Simulation summary

Formula	Symmetry	System	Theory	EA [eV]
KCuS2	Cmcm	(100) surface, 5.4 Å film	DFT (PBEsol)	3.65